DFT results

[DFT (r2SCAN)] InAlP2 (P-4m2) at a substitutional C doping level of 1.4×10²¹/cm³ (12.5% of In positions), long-range-ordered alloy, q = 0 dopant with periodic images, r2SCAN lattice of the undoped host, site point group m, no SOC (remark: not checked against measurements; another form is close in energy, and other methods may prefer it): computed mean energy of the majority-spin C p level in the gap (above the valence band edge) = 0.33 eV, computed bottom of the majority-spin C p level in the gap (above the valence band edge) = 0.16 eV, computed top of the majority-spin C p level in the gap (above the valence band edge) = 0.47 eV, filling of the majority-spin C p level in the gap = 100 %, share on C of the majority-spin C p level in the gap = 29 %